Simulation summary

SnVO(PO4) (P-1)
functional: r2SCAN+U and HSE06
electronic contribution to the dielectric constant: 4.19
ionic dielectric constant: 17.7
RI: 2.05
birefringence magnitude: 0.112
sub-bandgap reflectance: 0.118
αel: 12.5 Å³ per formula unit

AlWO₄ (P2₁/c, monoclinic)
functional: hybrid DFT (HSE06)
electronic contribution to the dielectric constant: 5.59
RI: 2.37
birefringence magnitude: 0.304
sub-bandgap reflectance: 0.165
αel: 8.79 Å³ per formula unit

Ca₂CdTeO₆ (P2₁/c, monoclinic)
functional: hybrid DFT (HSE06)
electronic contribution to the dielectric constant: 3.63
RI: 1.90
birefringence magnitude: 0.020
sub-bandgap reflectance: 0.097
αel: 14.3 Å³ per formula unit

NaLaP2O7 (Pnma)
functional: DFT (r2SCAN)
remark: has imaginary modes
electronic contribution to the dielectric constant: 2.78
RI: 1.67
birefringence magnitude: 0.039
sub-bandgap reflectance: 0.062
αel: 13.0 Å³ per formula unit
largest ωLO among the polar modes: 1232 1/cm

LiCdPO₄ (Pna2₁, orthorhombic)
functional: hybrid DFT (HSE06)
electronic contribution to the dielectric constant: 2.80
RI: 1.67
birefringence magnitude: 0.027
sub-bandgap reflectance: 0.063
αel: 7.26 Å³ per formula unit

Ba₄Hf₃O₁₀ (I4/mmm, tetragonal)
functional: DFT (r2SCAN)
electronic contribution to the dielectric constant: 4.21
ionic dielectric constant: 27.4
RI: 2.05
birefringence magnitude: 0.007
sub-bandgap reflectance: 0.119
αel: 32.4 Å³ per formula unit

CaPtGeO₆ (P-31c, trigonal)
functional: hybrid DFT (HSE06)
electronic contribution to the dielectric constant: 47.8
RI: 6.91
birefringence magnitude: 6.167
sub-bandgap reflectance: 0.558
αel: 25.1 Å³ per formula unit

Li₆Nb₂O₇ (P-1, triclinic)
functional: DFT (r2SCAN)
remark: has imaginary modes
electronic contribution to the dielectric constant: 4.68
RI: 2.16
birefringence magnitude: 0.633
sub-bandgap reflectance: 0.135
αel: 19.4 Å³ per formula unit
largest ωLO among the polar modes: 818 1/cm